{"compound": "cubic MnRhNiSn", "space_group": "F-43m", "system": "under biaxial strain of +3% in the (111) plane", "method": "revPBE", "mean density of states in a window of roughly ±0.2 eV centred on EF [states/eV per atom]": 0.761, "average band velocity magnitude at EF [10⁵ m/s]": 4.079, "spin polarization near the Fermi level [%]": -34.02, "largest on-site spin moment [Bohr magnetons]": 3.698}
{"compound": "rhombohedral V3Sb2", "space_group": "R-3m", "system": "under biaxial strain of -2% in the (0001) plane", "method": "r2SCAN", "mean density of states in a window of roughly ±0.2 eV centred on EF [states/eV per atom]": 0.734, "strain-induced change in total energy [meV atom⁻¹]": 14.33, "average in-plane stress (tensile positive) [GPa]": -6.781}
{"compound": "rhombohedral MnFeO3", "space_group": "R3c", "system": "external pressure of 3 GPa", "method": "PBEsol", "mean density of states in a window of roughly ±0.2 eV centred on EF [states/eV per atom]": 0.585, "spin polarization near the Fermi level [%]": -39.17, "largest on-site spin moment [Bohr magnetons]": 3.695}
{"compound": "rhombohedral TaNbCN", "space_group": "R3m", "method": "PBE", "mean density of states in a window of roughly ±0.2 eV centred on EF [states/eV per atom]": 0.293, "average band velocity magnitude at EF [10⁵ m/s]": 7.785}
{"compound": "monoclinic PtVGeSi", "space_group": "Pm", "system": "under biaxial strain of +3% in the (001) plane", "method": "PBEsol", "mean density of states in a window of roughly ±0.2 eV centred on EF [states/eV per atom]": 0.671, "strain-induced change in total energy [meV atom⁻¹]": 18.68, "average in-plane stress (tensile positive) [GPa]": 6.387}
{"compound": "As", "space_group": "Cmce", "system": "at 1 GPa", "method": "LDA", "mean density of states in a window of roughly ±0.2 eV centred on EF [states/eV per atom]": 0.107}
{"compound": "cubic neodymium ferrite", "space_group": "Pm-3m", "system": "external pressure of 5 GPa", "method": "PBE", "remark": "not the ground state", "mean density of states in a window of roughly ±0.2 eV centred on EF [states/eV per atom]": 2.326, "spin polarization near the Fermi level [%]": 43.82, "largest on-site spin moment [Bohr magnetons]": 3.049, "measured": "NdFeO3 (orthorhombic perovskite, Pnma) at ambient pressure: ordered moment 4.57 μB (powder, for Fe, neutron diffraction)"}
{"compound": "trigonal Hf2CrN3", "space_group": "P-3m1", "system": "+4.5% (0001) biaxial strain, out-of-plane dimension fixed", "method": "PBE", "mean density of states in a window of roughly ±0.2 eV centred on EF [states/eV per atom]": 0.436, "largest on-site spin moment [Bohr magnetons]": 2.092, "strain-induced change in total energy [meV atom⁻¹]": 76.64, "average in-plane stress (tensile positive) [GPa]": 22.76}